Computed values

Q: What does r2SCAN+rVV10 give for the reaction N-H* + HfCp(OMe)3 → N-Hf(C5H5)(OMe)2* + MeOH (HfCp(OMe)3 = (cyclopentadienyl)trimethoxohafnium) on AlN(0001) with three NH2 and one NH3 per four surface Al atoms (1.00 nm² of surface per supercell) (remark: this method missed its lab check on barriers; a lower path may exist; the polar slab has an unscreened field)?
A: The ΔE‡ (from the adsorbed state) is 1.26 eV and the transition-state energy relative to the separated reactants is 0.46 eV.

Q: What does r2SCAN meta-GGA give for V_O with added H near the a-HfO2/a-In3GaZn2O8 interface (0.5 Å deep in a-In3GaZn2O8, measured from interface 1) (remark: one site in one model; the passivant doesn't stay bonded at the defect; not checked against measurements)?
A: The binding energy Eb referenced to an isolated H atom, positive for a bound state, with the defect charge unchanged at +1 is 3.79 eV and the energy released on binding a free H atom, with the Fermi level at the conduction-band minimum of amorphous In3GaZn2O8 is 2.91 eV.

Task: estimate the GGA-PBEsol result for a cluster of 5 Pt atoms on the bare ZrN(100) surface (lowest-energy structure found, unreacted with the surface) (remark: the same calculation in r2SCAN+rVV10 missed its lab check; a larger cell may hold a lower, longer shape).
Answer: energy released per atom when isolated adatoms aggregate into the cluster (positive if exothermic) 0.61 eV, single-atom removal energy, referenced to an isolated adatom on the surface 0.78 eV, energy per atom above the bulk-metal reference 0.61 eV and E_frag (3 + 2 atoms, fragments adsorbed) 1.28 eV

Q: What does r2SCAN meta-GGA give for an In atom (bonded to 6 O; 2.70 Å from the defect) at interstitial H (charge +1; as a hydroxyl; nearest metals In at 2.5 Å, In at 2.5 Å, In at 2.6 Å, In at 2.7 Å and In at 2.8 Å) in amorphous In2O3 (remark: not checked against measurements; a learned potential made the glass; without the cell's charged background, about 0.2 eV higher per unit of positive charge; with the core hole its sign may differ)?
A: The In 1s XPS binding energy shift (initial-state approximation) referenced to the mean of all In sites in the defect-free film is -0.16 eV and the initial-state In 1s core-level shift (CLS) from the same atom's binding energy in the pristine structure is 0.21 eV.

Q: What does optB88-vdW//rev-vdW-DF2 give for Ru(EtCp)(dmpd) adsorbed on Ru(0001) precovered with 1.3 dmpd per nm² (1.59 nm² cell, dmpd: 2,4-dimethylpentadienyl) (remark: the same calculation in rev-vdW-DF2 missed its lab check on clean surfaces; it binds differently on the clean surface)?
A: The shift in adsorption energy vs. the clean surface (positive if weaker) is 0.13 eV.

Q: What does scalar-relativistic PBE0 give for an isolated system of one neutral sodium atom and one neutral copper atom (energies in the center-of-mass system, collision at zero impact parameter, lowest state found) (remark: not checked against measurements)?
A: The classical turning point at 1 eV is 1.738 Å, the classical turning point at 3 eV is 1.580 Å, the classical turning point at 10 eV is 1.333 Å, the classical turning point at 30 eV is 1.100 Å, the classical turning point at 100 eV is 0.859 Å and the classical turning point at 300 eV is 0.634 Å.

Q: What does TASK give for Rh (Fm-3m, cubic) (remark: not checked against measurements)?
A: The Fermi surface area (both spin channels included) is 96.3 Å⁻², the Fermi velocity averaged over the Fermi surface is 7.27 ×10⁵ m/s and the density of states at the Fermi level is 1.20 states/(eV atom).

Task: estimate the rev-vdW-DF2//r2SCAN+rVV10 result for the reaction O-H* + Hf(NEtMe)4 → O-Hf(NEtMe)3* + HNEtMe (Hf(NEtMe)4 = tetrakis(ethylmethylamido)hafnium) on Cu2O(100) model of the Cu native oxide, with 5.6 bridging OH sites per nm² (1.43 nm² of surface per supercell) (remark: not checked against measurements).
Answer: ΔEr for forming the adsorbed products from the non-interacting reactants -2.00 eV, reaction energy to the fully separated products, referenced to the separated reactants -1.56 eV and reaction energy for desorption of the gaseous product 0.43 eV

Q: What does PBEsol on r2SCAN geometries give for Pd interstitial in a-W2N (relaxation started from the biggest holes in the network, averaged over sites) (remark: the same calculation in r2SCAN missed its lab check; a learned potential made the glass; single hops understate the barrier to diffusion)?
A: The activation energy of the lowest-barrier elementary jump is 1.92 eV and the saddle-point energy of the lowest-barrier hop relative to bulk Pd is 2.03 eV.

Task: estimate the LAK result for BaPd4B (Pnma, orthorhombic) (relaxed using the r2SCAN functional, b the shortest axis and c the longest).
Answer: Fermi velocity averaged over the Fermi surface 5.03 ×10⁵ m/s

Task: estimate the ωB97M-V/SMD//B3LYP-D4 result for the first transition state in the aqueous cleavage of the Si-N bond of Si(NHSiH3)2(OH)-NHSiH3 (a cluster model of silicon nitride) by water (helped by F⁻) (3 further explicit waters, etchant at 1 mol/L, associative path; at this point: Si-O forms and H transfer).
Answer: Wiberg bond index of the Si–N bond to the leaving group 0.73, IAO atomic charge at the Si centre 1.74 e, IAO atomic charge on the departing N atom -1.16 e and WBI(Si–O, forming) 0.21

Task: estimate the PBEsol ΔSCF on r2SCAN+rVV10 geometries result for a C atom (bonded to 2 H, O and C) of intact adsorbed EtOH on clean Cu(111) (1.14 nm⁻² coverage) (remark: not checked against measurements; the hole is probably overscreened in this small cell).
Answer: core-level C 1s binding-energy shift (relative to C bonded to 2 H, O and C in gaseous EtOH, after adding the adsorbate-free surface's work function) -0.94 eV

Task: estimate the rev-vdW-DF2//r2SCAN+rVV10 result for SiCl4 adsorbed on H-terminated Ge(100)-(2×1) with one H per dimer atom (molecularly adsorbed at 0.78 per nm²) (remark: not checked against measurements).
Answer: adsorbate binding energy Eb (more negative = stronger binding) -0.29 eV

Task: estimate the LAK on r2SCAN geometries result for an O atom (bonded to 3 Ga; 3.32 Å from the defect) at interstitial H (charge -1; as a hydroxyl; nearest metals Ga at 2.4 Å, Ga at 2.7 Å, Ga at 3.6 Å, Ga at 3.7 Å and Ga at 3.7 Å) in Ga2O3 in the amorphous state (remark: such values missed their lab check; a learned potential made the glass; metals trap two of the electrons, and in HSE06 such forms are almost never as stable as charge +1).
Answer: ¹⁷O quadrupolar coupling constant C_Q 5.08 MHz

Task: estimate the r2SCAN meta-GGA result for a free-standing 0.96 nm diameter [111] nanowire of RhAl (Pm-3m) (28 atoms per repeat, as Al14Rh14).
Answer: average relaxation-induced bond strain with respect to the ideal as-cut geometry -1.3 % and maximum transverse internuclear separation d_max in the wire 8.5 Å

Q: What does r2SCAN+rVV10 give for clean p(2×2) Si(100) with tilted (buckled) surface dimers and adsorbed MoOCl4 (coverage 0.85 per nm², reacted: split into MoOCl2 (on Si) and 2 × Cl (on Si), 2 Mo-Cl bonds opened) (remark: this method missed its lab check; other products may be lower)?
A: The reactive adsorption energy from the gas (negative if exothermic) is -5.29 eV.

Q: What does r2SCAN meta-GGA give for the (110) 180° domain wall in tetragonal PbTiO3 (ε11 = ε22 = -1%, P ∥ x3) (remark: the same calculation in r2SCAN+rVV10 missed its lab check)?
A: The domain wall thickness 2ξ from a hyperbolic tangent fit is 2.3 Å.

Task: estimate the HSE06 on r2SCAN geometries result for an In atom (bonded to 6 O; 3.93 Å from the defect) at an O vacancy holding one H (charge +1; as H on metal; the missing O was bonded to 1 In and 2 Zn; nearest metals Zn at 1.8 Å, In at 2.2 Å, Zn at 2.3 Å, In at 2.8 Å and Ga at 3.1 Å) in amorphous InGaZnO4 quenched at 270 K/ps (remark: such values missed their lab check, which had only other elements; a learned potential made the glass; includes a lasting rearrangement of the glass).
Answer: nuclear quadrupole interaction constant C_Q(¹¹⁵In) -226 MHz

Q: What does LC-ωPBE-D3(BJ)/SMD//B3LYP-D4 with no outer waters give for the aqueous conversion of [B(C4H4O6)(OH)] (trigonal planar, singlet, ligand bound by 2 alcohol O, protonated at carboxyl O ×2) to [B(C4H5O6)(OH)2] (trigonal planar, singlet, ligand bound by 1 alcohol O, protonated at alcohol O and carboxyl O ×2) (balanced by liquid water; ligand, in any protonation state: L-tartrate) (remark: not checked against measurements)?
A: The ΔG°(25 °C) is 12.7 kJ mol⁻¹.

Task: estimate the scalar-relativistic LDA result for an isolated system of one neutral nitrogen atom and one neutral bromine atom (spin-polarized (unrestricted), lowest state found) (remark: unlike r2SCAN's).
Answer: N↑ − N↓ at 0.15 Å separation 0.00, N↑ − N↓ at 0.4 Å separation 2 and N↑ − N↓ at 0.6 Å separation 0.00

Task: estimate the binary-encounter-Bethe (BEB) theory on Hartree-Fock orbitals with an ωB97M-V threshold result for gaseous As(SiH3) (name: (silyl)arsenic) (remark: not checked against measurements).
Answer: kiz (Maxwellian, Te = 2 eV) 5.1e-16 m³/s, kiz (Maxwellian, Te = 3 eV) 3.4e-15 m³/s, kiz (Maxwellian, Te = 5 eV) 1.8e-14 m³/s and kiz (Maxwellian, Te = 10 eV) 7.9e-14 m³/s

Task: estimate the r2SCAN meta-GGA result for an O atom (bonded to 1 In, 1 Ga and 2 Zn; 3.39 Å from the defect) at interstitial H (charge +1; as a hydroxyl; nearest metals Ga at 2.3 Å, Ga at 2.4 Å, Ga at 2.6 Å, Zn at 2.7 Å and In at 2.7 Å) in amorphous In-Ga-Zn oxide (In:Ga:Zn = 2:2:1) (remark: such values missed their lab check; a learned potential made the glass).
Answer: ¹⁷O quadrupolar coupling constant C_Q -2.95 MHz and electric field gradient asymmetry parameter 0.31

Q: What does PBE0-D3(BJ)//ωB97X-D3(BJ) give for the Br⁻ + POBr2⁺ ion-pair channel of gas-phase POBr3 under electron impact (remark: not checked against measurements)?
A: The thermodynamic threshold energy at 0 K is 8.24 eV.

Task: estimate the HSE06 on r2SCAN geometries result for an O atom (bonded to 2 In and 1 Ga; 2.54 Å from the defect) at an O vacancy holding one H (charge -1; as H on metal; the missing O was bonded to 3 Ga; nearest metals Ga at 1.4 Å, Zn at 2.0 Å, Ga at 2.3 Å, Zn at 3.0 Å and Ga at 3.2 Å) in amorphous indium gallium zinc oxide with an atomic ratio of In:Ga:Zn = 1:2:1 (remark: such values missed their lab check; a learned potential made the glass; metals trap two of the electrons, and in HSE06 such forms are almost never as stable as charge +1).
Answer: ¹⁷O quadrupolar coupling constant C_Q 5.59 MHz